Computed values

1. the Σ3 (55-7)/(-1-13)[1-10] asymmetric tilt grain boundary in diamond-cubic C: r2SCAN (remark: a lower structure may exist; may depend on the cell's size) shortest distance between two carbon atoms 1.47 Å